Computed values

formula  symmetry  system  method  remark  result
GeSbO₂I  I4mm, tetragonal  -  B3PW91  -  calculated energy gap 2.41 eV
spinel magnesium gallate  Fd-3m, cubic  -  MACE-MPA-0+D3(BJ) (machine-learned potential)  -  formation energy from the elements -2.37 eV atom⁻¹
InGa₂BSb₄  Pm, monoclinic  -  r²SCAN  -  volume 27.5 Å^3/atom
MoGe  Pm-3m, cubic  using the MoSi cell parameters  HSE  -  calculated energy gap 0.00 eV
MgPb3Sn2S6  C2/m  at 4 GPa  GGA-PBEsol  doubtful: the gap is so narrow that the bands may be crossed or inverted  calculated minimum direct energy gap 0.140 eV
ZrAuZn₂  Fm-3m, cubic  -  GGA-PBEsol  -  c44 54.32 GPa; isotropically averaged Drude plasma energy 4.505 eV; directionally averaged resistivity–mean free path product 12.59 10⁻¹⁶ Ω m²; Poisson's ratio (Voigt–Reuss–Hill average) 0.360; polycrystalline longitudinal elastic wave velocity vl 4.213 km s⁻¹; transverse elastic wave velocity in the polycrystal 1.970 km s⁻¹
MgNbPt2  P4/mmm  -  GGA-PBEsol  -  c44 119.8 GPa; Poisson's ratio (Voigt–Reuss–Hill average) 0.270; polycrystalline longitudinal elastic wave velocity vl 4.765 km s⁻¹; transverse elastic wave velocity in the polycrystal 2.673 km s⁻¹; Debye temperature derived from elastic moduli 354.4 K
TaSnSe₂  P-6m2, hexagonal  -  r²SCAN  -  formation energy from the elements -0.68 eV atom⁻¹